With HISS, we obtain for the (110) triclinic CuWO4 surface (P-1) (3.4 Å thin film) (remark: not the ground state; doubtful: this k-mesh is coarse for a metal) an electron affinity of 4.65 eV.
With hybrid DFT (HSE06), we obtain for neutral v(Zr) in monoclinic ZrVO4 (P2/c) (24-atom supercell) a calculated widest gap near the Fermi level of 3.524 eV, a calculated gap between filled and empty levels of 3.524 eV, a net spin moment of the cell of 0.000 μB and a largest spin moment on one atom of 0.000 μB.
Calculations on a (010) surface slab of MnPdTe4 (approximately 8 Å in thickness, {11-20}-oriented with respect to the parent hexagonal axes) with DFT (PBEsol) yield a magnetic moment of 0.52 μB per atom.
Calculations on monoclinic Ga13Pb2As12Sb3 (Cm) (far configuration) with DFT (PBEsol) yield a lattice constant a of 7.233 Å, a lattice constant b of 12.54 Å, a lattice constant c of 17.00 Å and a shortest distance between the two Pb atoms of 6.901 Å.
Calculations on Ti(Nb) in tetragonal ordered Ta0.5Nb0.5Ru2Rh (P4/mmm) (substituted fraction x = 1/4) with optPBE-vdW yield a density of states within about 0.4 eV of the Fermi level of 0.989 states/eV per atom.
Calculations on a (110) surface slab of CuAl5 (film thickness ~9 Å, {111}-oriented with respect to the parent cubic axes, Mg in place of the outermost Al) with HSEsol yield a work function of 3.78 eV.
With MACE-MPA-0 (machine-learned potential), we obtain for orthorhombic La2Cu4GeSbP2 (I212121) a highest zone-centre vibration of the computed cell of 292.4 cm⁻¹ and an energy of mixing from La2Cu4GeSb3 and La2Cu4GeP3 in the P-4m2 structure of -8.453 meV/atom.
With PET-OMAD-S+D3(BJ) (machine-learned potential), we obtain for triclinic Ga3Al10Zn2P6As9 (P1) (near configuration) an interaction energy of the pair (negative for attraction) of 0.323 eV.